Compound & Symmetry & Case & Method & Remark & Result \\
\hline
CuPtNiAl3 & P4mm & - & GGA-PBEsol & - & lowest optical phonon at the zone centre (negative if imaginary) 90.41 cm⁻¹ \\
ZnGa$_2$SnO$_6$ & P$\bar{3}$m1, no. 164 & - & HLE17 & - & mean electron mass 0.37 electron masses \\
LiScTe$_2$ & P3m1, no. 156 & - & DD-r2SCANH & - & calculated band gap 1.54 eV \\
Zr2PdSb3 & P-4m2 & - & SCAN & - & volume 22.1 Å³ per atom \\
POFCl$_2$ & P2$_1$/c, no. 14 & under 6 GPa & evGW0@PBEsol & - & calculated band gap 8.94 eV \\
Mg$_2$STe & P3m1, no. 156 & - & PET-OMAD-S (machine-learned potential) & - & bulk modulus 42 GPa \\
MnCo$_5$Pt$_2$ & I4/mmm, no. 139 & - & HSE & doubtful & highest zone-centre vibration of the computed cell 273.7 cm⁻¹; energy of mixing from Co3Pt and Mn3Pt in the Pm-3m structure -75.98 meV/atom \\
KTaAs$_2$ & I$\bar{4}$2d, no. 122 & - & vdW-DF2 & without LO-TO splitting & top optical phonon 268 cm⁻¹ \\
Ta2PtCu3 & R-3m & - & r2SCAN+SOC & - & density of states within about 0.2 eV of the Fermi level 0.875 states/eV per atom \\
Sb$_2$OSTe & C2/m, no. 12 & - & r2SCAN+D3(BJ)-ATM & - & volume 25.0 Å³ per atom \\
InNi2Sn & P4/mmm & on the lattice of PdNi2Sn & r2SCAN+rVV10 & - & net moment 0.00 μB per atom \\
CaPtPb$_2$O$_6$ & Cmmm, no. 65 & - & WC & doubtful: the average over energy may be far from the value at the Fermi level itself, and can even change the other way & density of states within about 0.2 eV of the Fermi level 0.281 states/eV per atom \\